Calculated properties

triclinic C$_{11}$H$_{11}$ClN$_{2}$O$_{3}$ (space group P-1, #2) was studied in r²SCAN+rVV10, where its 2p orbital population per N atom (occupied states) equals 3.5, its DOS-weighted average of E − E$_{VBM}$ over occupied N 2p states equals -4.10 eV, its 3p orbital population per Cl atom (occupied states) equals 5.1 and its DOS-weighted average of E − E$_{VBM}$ over occupied Cl 3p states equals -3.20 eV.
monoclinic HfSnGe$_{2}$O$_{7}$ (space group C2, #5) was studied in r2SCAN, where its 5d orbital population per Hf atom (occupied states) equals 1.7, its DOS-weighted average of E − E$_{VBM}$ over occupied Hf 5d states equals -4.65 eV, its 5s orbital population per Sn atom (occupied states) equals 1.8, its DOS-weighted average of E − E$_{VBM}$ over occupied Sn 5s states equals -3.44 eV, its 5p orbital population per Sn atom (occupied states) equals 0.9 and its DOS-weighted average of E − E$_{VBM}$ over occupied Sn 5p states equals -4.11 eV.
Within r2SCAN, orthorhombic HoPdGe (space group Pmmn, #59) is found to have a 5d orbital population per Ho atom (occupied states) of 2.1, a barycentre of the filled part of the Ho 5d band referenced to the Fermi energy of -2.82 eV, a 4d orbital population per Pd atom (occupied states) of 9.2, a barycentre of the filled part of the Pd 4d band referenced to the Fermi energy of -3.63 eV, a 4s orbital population per Ge atom (occupied states) of 1.3 and a barycentre of the filled part of the Ge 4s band referenced to the Fermi energy of -9.01 eV.
Within r2SCAN, monoclinic La$_{8}$CoCu$_{2}$ (space group C2/m, #12) is found to have a 3d orbital population per Cu atom (occupied states) of 9.6 and a barycentre of the filled part of the Cu 3d band referenced to the Fermi energy of -3.19 eV.